Computed values

When the (021) surface of B33 ZrNi (Cmcm) (ending in Ni over Zr) is calculated with DFT-r2SCAN, the work function is 4.46 eV. When the (100) facet of La6Ir2Te3Se (C2/m, #12) (Te-terminated, with LaIr beneath) is calculated with r2SCAN+rVV10, the work function is 3.30 eV. When the (001) facet of CeCoAl (C2/m, #12) (Ce-terminated, with CoAl beneath) is calculated with DFT-r2SCAN, the work function is 2.52 eV. We ran r2SCAN+rVV10 on the (02-21) surface of Ag3VSe3S (R3m) (ending in 3 Ag over Se) and found that its work function is 5.90 eV. We ran DFT-r2SCAN on the (111) facet of G-phase Ti6Co16Si7 (Co-terminated, with 3 Co, 3 Ti, 3 Co and Co beneath) and found that its work function is 4.09 eV. When the (110) facet of Ag3SiSe4 (I-42m, #121) (Se-terminated, with 2 Ag beneath) is calculated with r2SCAN+rVV10, the work function is 5.84 eV. We ran DFT-r2SCAN on the (10-11) facet of Y4MgAg2Zn (R-3m, #166) (terminated by half a plane of Mg, with Y beneath) and found that its work function is 3.10 eV. When the (001) surface of Ba2MnPd3Sb4 (P-4m2) (ending in half a plane of Ba over Sb) is calculated with r2SCAN+rVV10, the work function is 2.28 eV. When the (210) surface of TiCoP (Pnma) (ending in P over Ti) is calculated with DFT-r2SCAN, the work function is 4.32 eV. When the (100) surface of antiperovskite MgCo3C (Pm-3m) (ending in Co2C over MgCo) is calculated with DFT-r2SCAN, the work function is 4.83 eV. We ran DFT-r2SCAN on the (010) facet of Sc5Al (Cmmm, #65) (ScAl-terminated, with Sc beneath) and found that its work function is 3.09 eV. When the (001) surface of TbZn3 (Pnma) (ending in Tb over Zn) is calculated with DFT-r2SCAN, the work function is 3.23 eV.